First-principles data

oxygen vacancy in TiN(001)/a-HfO2/TiN(001) stack with oxygen content raised by 5.2 atoms per nm², distance to the outermost electrode plane 6.1 Å, interface 1, in am-HfO2, coordination 3 Hf, sheet density 8.6×10¹³ cm⁻² by LAK (remark: one site in one model; includes a wider rearrangement of the stack; a lone defect's would differ; not checked against measurements) => formation energy with E_F at the electrode Fermi level, relative to O2 molecules 3.43 eV, scavenging energy of this site's O into the electrode onto an inner N site, the displaced N moving towards or into the interface (negative if favorable) 4.05 eV, E(O moved to nearer interface) − E(O at this site) 1.63 eV